Calculated properties

According to RPBE, P at the Ru(0001)/TiN(001) coincidence interface (1.01 nm² of interface per solute atom, surface cell ratio 16:11, relative rotation 4.3°, residual TiN strain 3.1% / -0.2%) (remark: not checked against measurements; an idealized interface, with no sites tried inside the TiN) has a solute segregation energy to the lowest-energy site from a substitutional site in bulk Ru (negative if bound) of -1.92 eV. According to DFT-r2SCAN, an additional potassium atom in the amorphous Ta50C25N25 matrix (largest-void insertion with ionic relaxation, mean of the per-site values) (remark: a learned potential made the glass) has a Bader charge of K at the transition state of the easiest hop of 0.59 e, a volume of the Bader basin of K at the easiest hop's saddle of 13.6 Å^3, a local magnetic moment of K at the transition state of the lowest-barrier jump of 0 Bohr magnetons and a minimum K–neighbour separation at the saddle point of the most facile hop of 2.39 Å. According to HSE06 on r2SCAN geometries, diamond (Fd-3m) with As on 1.56% of the C sites (2.8×10²¹ cm⁻³) (periodic array of neutral dopants, at the undoped r2SCAN lattice, no spin-orbit coupling) (remark: this method missed its lab check) has a theoretical doping-induced band gap change between the host-like band edges of -0.285 eV. At the DFT-r2SCAN level, an O atom (bonded to 4 In; 3.80 Å from the defect) at an O vacancy (charge +2; the missing O was bonded to 2 In and 1 Ga; nearest metals In at 2.0 Å, In at 2.1 Å, Ga at 2.4 Å, In at 2.9 Å and Ga at 3.4 Å) in amorphous In-Ga-O with In:Ga = 2:1 (remark: such values missed their lab check; a learned potential made the glass; includes a lasting rearrangement of the glass) shows a ¹⁷O quadrupole coupling constant (C_Q) of 1.26 MHz and an EFG asymmetry parameter η of 0.80. According to DFT-HSE06, Rh on Si's site in 3C-SiC [F-43m] (3C polytype, charge -1, spin 1, about Cs symmetry, nucleus: Si with 4 C at 1.87 to 1.90 Å, 3.08 Å from the atom with the most spin, mean of 2 alike) (remark: the ground state is unsure) has an integrated spin magnetization in the atom's Voronoi volume of 0.019 electrons, an integrated s spin density inside the atomic PAW sphere of 0.001 electrons, a net p-electron spin within the atom's projector augmented-wave sphere of 0.001 electrons and a d contribution to the site's PAW-sphere spin magnetisation of 0.004 electrons. According to HSE06 ΔSCF on r2SCAN+rVV10 geometries, a C atom (bonded to 3 H and C) of intact adsorbed EtOH on hydroxylated anatase TiO2(001) at a terminal OH coverage of 4.7 nm⁻² (at a coverage of 0.78/nm²) (remark: the real surface's full reconstruction is left out) has a C 1s binding energy (referenced to the vacuum level of the adsorbate-free surface, calibrated to one measured line) of 290.53 eV. At the r2SCAN+rVV10 level, a C atom (in C2H3O2; bonded to 3 H and C) of reacted acetic acid (split into C2H3O2 (on Zr) and H (on O)) on hydroxylated (001) face of monoclinic-phase ZrO2 bearing 7.5 bridging OH groups per square nanometer (at a coverage of 0.93/nm²) (remark: other products may be lower) shows a bond length d(C-H) of 1.09 Å, a d(C–C) of 1.50 Å and a z − z(top heavy atom of the adsorbate-free surface) of 2.7 Å. According to rev-vdW-DF2//r2SCAN+rVV10, the reaction H2O → OH* + H* (dissociative adsorption) on pristine Pd(111) surface (1.05 nm² surface cell) (remark: r2SCAN+rVV10 missed its lab check on barriers; its electronic state is in doubt) has an activation barrier relative to the adsorbed state of 1.08 eV, a transition-state energy relative to the separated reactants of 0.69 eV and an activation energy for the back reaction of 0.68 eV. According to r2SCAN-D4//ωB97X-D3(BJ), the gas-phase dissociative electron attachment e⁻ + Sn(hmds)(OH) → Sn(hmds) + OH⁻ (hmds: bis(trimethylsilyl)amido) (remark: not checked against measurements) has an Eth (thermochemical, 0 K) of 2.33 eV. At the DD-r2SCAN level, a vacancy of O in α-quartz GeO2 [P3121] (net spin 0 μB at charge +2 and 1 μB at charge +1) (remark: one charge is never the lowest (negative U); an unsure charge correction; such values missed their lab check) shows an E_abs for electron photoemission to the conduction band from q = +1 (vertical) of 5.85 eV and an Eem for hole capture at q = +1 (vertical, if radiative) of 1.97 eV. At the rev-vdW-DF2//r2SCAN+rVV10 level, the reaction O-H* + O-Ta(NtBu)(NMe2)2* → (O)2Ta(NtBu)(NMe2)* + HNMe2 (later ligand exchange; following O-H* + Ta(NtBu)(NMe2)3 → O-Ta(NtBu)(NMe2)2* + HNMe2; the grafted Ta is bonded to one O of the surface) on OH-functionalized amorphous SiO2 (4.1 groups/nm²) (1.45 nm² supercell) (remark: not checked against measurements; one patch of a glass that a learned potential made) shows a reaction energy, separated-product limit, at the best site found of 0.27 eV. According to LDA on r2SCAN+rVV10 geometries, an MFM capacitor at V = 0 (film: Pca21 ZrO2 (001), both electrodes: TiN (111) with Ti termination) (8 cation planes thick, rock-salt TiN strained to fit the film, abrupt single-domain model, polarization counted from cubic fluorite, with 1/2 H added for each outermost cation at its top interface, polarized toward the top interface) (remark: not checked against measurements; includes any change in the interface's reconstruction) has an energy of H addition to the stoichiometric interface, relative to H2 at 0 K, uncorrected of -1.18 eV per H added. According to DFT-HSE06, a C-on-O substitution (C_O) in α-Al2O3 (overall spin moment 1 μB when the defect charge is -1, 0 μB when it is -2, metastable arrangement when it is -2) has a ΔQ in the one-dimensional configuration coordinate diagram (-1/-2) of 1.28 amu^½ Å and a maximum atomic displacement between charge states -1 and -2 of 0.10 Å. According to r2SCAN + one-dimensional multiphonon theory with HSE06 coupling, the vacancy–C complex (V_N–C_N) in beta-Si3N4 (first N site 3-coordinate by Si, mean 1.73 Å, second N site 3-coordinate by Si, mean 1.74 Å, spin-only moments 1 μB (charge -1) and 0 μB (charge -2), charge -2 in a higher-lying local minimum) (remark: the pair isn't bound at some charges; from an extrapolated curve; other routes probably dominate; such values missed their lab check badly, and real capture can be far faster) has a hole capture cross section by direct multiphonon emission at 300 K for the defect in charge state -2 of 3e-22 cm². According to r2SCAN+rVV10, the reaction Ge-Se + H2O → Ge-OH + H-Se of one molecule with one Ge-Se bond in GeSe in the amorphous state (Ge–Se site (2.4 Å, chosen for a low product energy), product: attacked Ge bonded to 4 Se, leaving Se to 2 Ge, angle 94° relative to the bond) (remark: a learned potential made the glass) has a leaving-group distance d(Ge–Se_lg) at the attacked Ge of 4.02 Å, a distance between the attacked Ge and the O of the molecule of 1.78 Å, an O(molecule)–H(transferred) distance of 3.60 Å and a distance between the leaving Se and the transferred H of 1.50 Å. According to transition-state theory on RPBE//r2SCAN+rVV10, the etch step (*Ge)2(*GeH)Ge(OH) + HF(g) + HF(g) → (*Ge)2(*GeH)GeF + HF(g) + H2O(g) (HF replacing OH, with a second HF as the proton's relay) on Ge(100)-(2×1), with one OH and one H on each dimer, and every OH on the same side of the row (at the Ge that starts bonded to O at 1.80, Ge at 2.44, Ge at 2.45 and Ge at 2.52 Å, whose 1.80 Å bond breaks, 1.28 nm² cell) (remark: r2SCAN+rVV10 missed its lab check on barriers; the products lie above the transition state) has a common logarithm of the rate coefficient in s⁻¹ for crossing the barrier from the adsorbed state at 25 °C of 2.7, a common logarithm of the rate coefficient in s⁻¹ for crossing the barrier from the adsorbed state at 250 °C of 7.2 and a common logarithm of the rate coefficient in s⁻¹ for crossing the barrier from the adsorbed state at 600 °C of 9.7. At the DFT-HSE06 level, silicon substituting for hafnium near the interface of amorphous HfO2 on amorphous InGaZn4O7 (site in the amorphous HfO2 film, 1.0 Å off interface 1, CN = 7 (O)) (remark: one site in one model; shallow levels aren't counted; includes a wider rearrangement of the stack) shows a stable defect charge from VBM to CBM of amorphous InGaZn4O7 of 0.00 e. According to DFT-r2SCAN, an O atom (bonded to 3 Ga; 3.72 Å from the defect) at interstitial H (charge +1; as a hydroxyl; nearest metals Zn at 2.4 Å, Ga at 2.4 Å, Zn at 2.4 Å, Ga at 2.6 Å and Zn at 3.0 Å) in amorphous Ga-Zn-O with Ga:Zn = 1:1 (remark: not checked against measurements; a learned potential made the glass; without the cell's charged background, about 0.2 eV higher per unit of positive charge; with the core hole its sign may differ) has an initial-state O 1s binding energy relative to the average for oxygen in the defect-free film of 0.77 eV and an initial-state chemical shift of the O 1s XPS binding energy from the same atom's defect-free value of 0.39 eV. At the r2SCAN+rVV10 on rev-vdW-DF2 geometries level, an ordered monolayer of the phosphonic acid C18H39O3P (R-PO(OH)2 → RPO3H* + H*, R = octadecyl, H* on a surface anion) on clean (10-10) facet of AlN (remark: this kind of calculation missed its lab check; at one density or more, protons moved, so the layer isn't quite the equation's product; at one density or more, the molecules pull a cation off the surface, and may etch it) shows a molecular areal density of lowest energy per molecule (candidates 2.59, 3.24 and 4.32) of 3.24 molecules/nm². According to r2SCAN+rVV10, the reaction Al-O + HCl → Al-Cl + H-O of one molecule with one Al-O bond in HfAl2O5 in the amorphous state (at one 1.8 Å bond selected for low transition-state and product energies, attacked Al coordinated by 4 O, leaving O by 3 Al, Al–O–Al angles of 120° and 131° to the breaking bond) (remark: a learned potential made the glass) has a theoretical band gap Eg at Γ of the pristine host (no molecule present) of 4.72 eV. At the RPBE//rev-vdW-DF2 level, SiH3Cl adsorbed on Si-terminated TaSi2(10-12) precovered with 6.5 I per nm² (1.53 nm² cell) (remark: a rough estimate, and no saddle; the path's top lies elsewhere) shows an E_barrier for adlayer penetration, from the gas phase of 2.62 eV. According to LAK with a full core hole on r2SCAN geometries, an O atom (neighbours Ga at 1.83 Å (which has 4 O), Ga at 1.89 Å (4 O), Zn at 1.93 Å (4 O)) in amorphous Ga-Zn-O with Ga:Zn = 1:2 (quenched, defect-free, sample ID 3, 1 eV broadening applied, energy calibrant: measured ZnO peak) (remark: not checked against measurements; a learned potential made the glass) has a maximum cross-section σ_max of the 1st of 3 O K-edge absorption peaks of 0.85 Mb, an oxygen K-edge photoabsorption cross section at peak 2 of 3 of 1.02 Mb and an O K-edge absorption cross section at the 3rd of 3 peaks of 0.40 Mb. According to PBEsol on r2SCAN geometries, vacancy-assisted Ag migration in Ni2Si [No. 62] (Ni-substitutional, in a pair with V_Ni, axes chosen so that c > a > b) (remark: not checked against measurements; activation energies built on it missed their lab check) has a migration energy along [010] of 1.31 eV, an upper estimate of the hopping barrier for two-dimensional migration within the (001) plane of 1.46 eV, an upper bound on the 3D migration barrier of 1.60 eV and a maximum saddle-point energy of the dopant-moving jumps, with the lowest dopant–vacancy pair as zero of 1.29 eV. According to DFT-r2SCAN, MgZnO2 (Pmc21) with Mo replacing 6.25% of the Mg atoms, i.e. 1.3×10²¹ Mo atoms per cm³ (ordered alloy, periodic array of neutral dopants, at the undoped r2SCAN lattice, site symmetry 1, no spin-orbit coupling) (remark: the same calculation in HSE06 missed its lab check; another form is close in energy, and other methods may prefer it) has a BM shift (undoped host, RBA, same electron density n) of 1.109 eV, a Drude effective mass of the dopant-free host with as many conduction electrons, modelled with rigid bands of 0.506 m_e and a bare plasma energy for the same number of electrons in the rigid bands of the undoped host of 1.90 eV.